Simulation summary

We ran GGA-PBEsol on an As_P center in Sc6P2Te3S (P-1) (1 in 6) and found that its substitution energy is 0.41 eV.
We ran GGA-PBEsol on Zn substituting for Mg in MgHf2Zr (P4mm) (1 in 9) and found that its substitution energy is -0.14 eV.
We ran PET-OMat-S (machine-learned potential) on a Ga_Cd center (site 6 of 7) in MgCd7SSe7 (P3m1) (1 in 21) and found that its substitution energy is 0.55 eV.
We ran PET-MAD-S 1.6 (machine-learned potential) on a Sb_Ge center in HfRu2Ge (Fm-3m) (1 in 8) and found that its substitution energy is 0.50 eV.
We ran r²SCAN on a Cd_Al center (12-fold site) in CaRhAl5 (P4/mmm) (1 in 20) and found that its substitution energy is 0.25 eV.
When a Zn_Ge center (4-fold site) in La2AgCu4Ge3 (P-4m2) (1 in 12) is calculated with GGA-PBEsol, the substitution energy is 0.63 eV.
We ran LDA on a Sn_Mg center in BaMg2Ge2 (I4/mmm) (1 in 10) (remark: doubtful: it includes the strain energy of another functional's geometry) and found that its substitution energy is 0.52 eV.
When a P_Te center in Nb5Te4 (I4/m) (1 in 12) is calculated with r²SCAN, the substitution energy is -0.96 eV.
We ran vdW-DF3-opt1 on a Mo_Hf center in hafnium trisulfide (P2_1/m) (1 in 8) (remark: doubtful: it includes the strain energy of another functional's geometry) and found that its substitution energy is 3.46 eV.
When a Bi_S center (site 2 of 2) in 4H-zinc sulfide (P6_3mc) (1 in 16) is calculated with r²SCAN, the substitution energy is 3.96 eV.
When an Au_Cd center in BeCd4Te5 (I-4) (1 in 12) is calculated with mBEEF (remark: doubtful: it includes the strain energy of another functional's geometry), the substitution energy is 1.42 eV.
When a Mg_Pt center in CaF2-type platinum dialuminide (1 in 8) is calculated with PET-OMat-S (machine-learned potential), the substitution energy is 3.62 eV.
We ran r²SCAN on a Pb_Mo center (site 1 of 4) in TaMo3 (P4/mmm) (1 in 24) (remark: doubtful) and found that its substitution energy is 2.83 eV.
We ran r²SCAN on a Ta_Nb center in K2NbSnO6 (Fm-3m) (1 in 4) (remark: doubtful) and found that its substitution energy is -0.75 eV.
We ran r²SCAN on a Ga_Zn center in Cu2ZnSiSTe3 (Cm) (1 in 4) and found that its substitution energy is 1.03 eV.
When Ag substituting for Cu (site 2 of 5) in SrZrCu10 (Pmmm) (1 in 20) is calculated with MACE-MPA-0 (machine-learned potential), the substitution energy is -0.06 eV.
When an Ag_Cd center in CdHg3STe3 (Amm2) (1 in 4) is calculated with PET-OMat-S (machine-learned potential), the substitution energy is 0.88 eV.
When a Sb_Sn center (next to 4 Hf, 4 Nb and 1 Zr) in HfZrNb2Sn2 (I4mm) (1 in 10) is calculated with PET-MAD-S 1.6 (machine-learned potential), the substitution energy is -0.43 eV.
When a Hg_Na center in NaAgF2 (R-3m) (1 in 7) is calculated with r2SCAN+D4, the substitution energy is 4.79 eV.
We ran r²SCAN on a Mn_Mg center in B3 magnesium selenide (1 in 27) and found that its substitution energy is 1.07 eV.
When a Se_N center in HfMoN (P4/nmm) (1 in 8) is calculated with HSE, the substitution energy is 4.58 eV.
When a Cd_Ag center in Pd5AgSi (P4/mmm) (1 in 4) is calculated with r²SCAN, the substitution energy is -1.01 eV.
We ran PET-OMAD-S (machine-learned potential) on a Pt_Au center in Mg2Y3Au2AgIn (Cm) (1 in 6) and found that its substitution energy is -0.69 eV.
When I substituting for Br (3-fold site) in Cs3Li2Br5 (Cm) (1 in 15) is calculated with WC (remark: doubtful: it includes the strain energy of another functional's geometry), the substitution energy is 0.63 eV.
When a Bi_Sn center in BaSn3O4 (P-62c) (1 in 12) is calculated with GGA-PBEsol, the substitution energy is 1.81 eV.
We ran SevenNet-l3i5 (machine-learned potential) on Li substituting for Zn in ZnInSn (F-43m) (1 in 8) and found that its substitution energy is -0.63 eV.
When a Zr_Ti center in TiNb2C2 (C2/c) (1 in 6) is calculated with BLYP (remark: doubtful: it includes the strain energy of another functional's geometry), the substitution energy is 0.17 eV.
We ran HSE on a Ca_Mg center in MgLa2Pd3As4 (P-4m2) (1 in 4) (remark: doubtful: it includes the strain energy of another functional's geometry) and found that its substitution energy is -0.19 eV.
When a Te_Bi center (site 1 of 2) in BiAs2S4 (P1) (1 in 4) is calculated with r2SCAN+rVV10, the substitution energy is 1.78 eV.
We ran LDA on a Ge_Sb center (site 3 of 3) in InAl5As3Sb3 (P3m1) (1 in 9) (remark: doubtful) and found that its substitution energy is 0.53 eV.
We ran HSE on a B_N center (site 4 of 4) in ordered Ta1.75Nb0.25N (P3m1) (1 in 16) and found that its substitution energy is 0.35 eV.
When an Y_Bi center in Bi2Si3O9 (P6_3/m) (1 in 4) is calculated with AM05 (remark: doubtful: it includes the strain energy of another functional's geometry), the substitution energy is -5.57 eV.